crystal; space group; case; experimental value; functional; remark; E_f [eV atom⁻¹]
orthorhombic PbSiGe2; Pmm2; -; -; r²SCAN; doubtful: it includes the strain energy of another functional's geometry; 0.2
orthorhombic VFeO4; Immm; -; VFeO4 (P-1): formation enthalpy = -277.72 kcal/mol (298 K); GGA-PBE; -; -1.8
tetragonal SnMn3C; P-4m2; -; -; optB88-vdW; -; 0.0
VMo2S4Se2; -; ultrathin sheet; -; RPBE; -; -0.8
TiMo3Se8; P-6m2; -; -; r²SCAN+rVV10; -; -0.8
rhombohedral MnCd3MgO6; R-3c; -; -; PBE+U; -; -1.7
B20 CoSi; -; -; formation enthalpy = -100 kJ/mol (298 K); GGA-PBE; -; -0.6
rhombohedral Bi7Pt4Sb; R3; -; -; r²SCAN; doubtful: it includes the strain energy of another functional's geometry; -0.3
cubic ZnMg3Se4; Pm-3m; -; -; SevenNet-0 (machine-learned potential); -; -1.0
trigonal In2B4N3Sb3; P3m1; -; -; rVV10; -; 0.4
monoclinic SnTiTe4; P2/m; -; -; LDA; doubtful: it includes the strain energy of another functional's geometry; -0.4
hexagonal ReMoW2S8; P-6m2; -; -; rev-vdW-DF2; -; -0.8
tetragonal NbZrPb2O6; P4/mmm; initial space group P4/mmm; -; r²SCAN; -; -2.4
orthorhombic Ta2Se5; Cmmm; -; -; r²SCAN+rVV10; doubtful: it includes the strain energy of another functional's geometry; -0.4
rhombohedral AlLiNBr; R3m; -; -; MACE-MPA-0 (machine-learned potential); doubtful: it includes the strain energy of another functional's geometry; -0.3
AlTaCSi; R3m; -; -; PET-OMat-S (machine-learned potential); -; -0.2
trigonal SnMgPb4Te6; P-3m1; -; -; GGA-PBE; -; -0.4
orthorhombic NbZr2Ge6; C222; -; -; PET-OMat-S (machine-learned potential); -; -0.5
trigonal Mg3H4O5; P-3m1; -; -; MACE-MPA-0+D3(BJ) (machine-learned potential); -; -2.1
rhombohedral Pt4As7Sb; R3; -; -; GGA-PBE; doubtful: it includes the strain energy of another functional's geometry; -0.5
tetragonal NbPb2LuO6; P4/mmm; -; -; r²SCAN; -; -2.4
orthorhombic Ni2CoFe; Pmm2; -; -; GGA-PBEsol; -; -0.1
monoclinic TiZrS4; P21/m; -; -; GGA-PBE; -; -1.3
tetragonal Zn2NiPd; P4/mmm; -; -; GGA-PBE; -; -0.4